Computed values

A Zn atom (bonded to 4 O at 1.92 to 2.07 Å) in InGaZnO4 (amorphous) (melt-quench model no. 5, without defects) was studied in LAK on r2SCAN geometries (remark: such values missed their lab check; a learned potential made the glass), where its ⁶⁷Zn quadrupole coupling constant (C_Q) equals -16.3 MHz. A Zn atom (neighbours O at 1.89, 1.95 and 1.96 Å; nearest metal Ga at 2.77 Å; 1.9 Å from the defect) at an O vacancy (charge +1; the missing O was bonded to 1 In, 1 Ga and 2 Zn; nearest metals Ga at 1.9 Å, Zn at 1.9 Å, In at 2.1 Å, Zn at 2.4 Å and In at 3.3 Å) in amorphous oxide with a metal composition of In:Ga:Zn = 1:1:2 was studied in LAK on r2SCAN geometries (remark: not checked against measurements; a learned potential made the glass; it may ionize in a larger cell; the isotropic part lacks core polarization; this form is never the stable one in HSE06), where its isotropic HFCC of ⁶⁷Zn equals 34.5 MHz, its ⁶⁷Zn hyperfine principal value (smallest in magnitude) equals 26.9 MHz, its intermediate-magnitude principal value of the ⁶⁷Zn hyperfine tensor equals 28.6 MHz and its zinc-67 principal hyperfine parameter A of largest magnitude equals 48.1 MHz. H_i in trinickel aluminide (Ni3Al) in #221 (at 1 bar H2, assuming no compound formation) was studied in DFT-r2SCAN (remark: not checked against measurements; run without spin, though r2SCAN would give the crystal moments; beyond the dilute limit, so only a formal value), where its log10 of the hydrogen solubility (atoms per host atom) at 100 °C equals 2.7, its log10 of the hydrogen solubility (atoms per host atom) at 400 °C equals -0.3 and its log10 of the hydrogen solubility (atoms per host atom) at 800 °C equals -1.6. The (Ga_Si–Al_Si) defect complex in diamond cubic silicon in #227 (charge -1, spin 1/2, about C3v symmetry, nucleus: Si with 4 Si at 2.35 to 2.36 Å, 5.83 Å from the atom with the most spin, mean of 3 alike) was studied in DD-PBE0 on HSE06 geometries, where its net unpaired spin inside the atomic Voronoi polyhedron equals 0.014 electrons. Within rev-vdW-DF2 on r2SCAN+rVV10 geometries, one Ar atom in amorphous AlN (at one cell's bottleneck, centred 1.41 Å from the nearest atom of the undisturbed glass, closest contact Ar to Al 2.11 Å) (remark: not checked against measurements; a learned potential made the glass; bonds of the glass change; one of the path's saddles is unconfirmed, so the barrier may be too low; a lower path may be missing) is found to have an activation energy of permeability (peak of the lowest-barrier path across the glass, gas-phase reference) of 6.56 eV and an activation energy for diffusion, from the most stable site to the top of the easiest path through the glass of 4.86 eV. Within LAK with a full core hole on r2SCAN geometries, an O atom (neighbours Zn at 1.98 Å (which has 5 O), In at 2.13 Å (4 O), In at 2.16 Å (6 O), In at 2.22 Å (6 O); 2.96 Å from the defect) at an O vacancy (charge 0; the missing O was bonded to 2 In, 1 Ga and 1 Zn; nearest metals Ga at 1.3 Å, In at 2.0 Å, In at 2.4 Å, Zn at 2.5 Å and In at 3.5 Å) in amorphous oxide with a metal composition of In:Ga:Zn = 4:1:1 (spectral broadening 1 eV, measured ZnO peak used as the energy calibration standard) (remark: such values missed their lab check; a learned potential made the glass) is found to have an energy of the 5th of 5 peaks in the oxygen K-edge X-ray absorption spectrum of 543.4 eV. A surface Mo atom (bonded to 2 O and 10 Mo, and to F of the adsorbate; 1.1 Å below the adsorbate-free surface's top heavy atom; one of 2 alike) beside reacted XeF2 (split into Xe (with no bond to the surface) and 2 × F (on Mo)) on Mo(110), with half a layer of O in threefold hollows (2×1) (coverage 0.89 per nm²) was studied in RPBE ΔSCF on r2SCAN+rVV10 geometries (remark: its lab check passed, but had no case like this; other products may be lower), where its binding energy E_b of the molybdenum 3d5/2 level with respect to the Fermi energy after calibration to one experimental line equals 228.34 eV and its Mo 3d5/2 core-level shift with respect to the substrate line equals 0.44 eV. Within PBE0-D3(BJ) on r2SCAN+rVV10 geometries, the reaction Zr-O + H2O → Zr-OH + H-O of one molecule with one Zr-O bond in amorphous phase of Zr2Al2O7 (local geometry of one bond selected for a low transition state: length 2.23 Å, Zr–O–Zr angles involving it 87° and 146°, 7 O nearest neighbours at the attacked Zr, 3 Zr at the leaving O) (remark: the same calculation in r2SCAN+rVV10 missed its lab check on reaction energies; a learned potential made the glass; other bonds change too; the search is unsure in glasses with a metal; the molecule falls apart with no barrier) is found to have a net reaction energy E_rxn (reference: molecule in vacuum and empty glass matrix, negative values favorable) of -0.87 eV.